Computed values

Ni4PdCoPt2Si4 (#38), -1% biaxial strain in the (001) plane by PBEsol => average volume per atom 12.0 Å^3/atom
Cd2Ba7Li2P12O40 (#2) by GW (G0W0 from r²SCAN) => calculated lowest direct bandgap 6.816 eV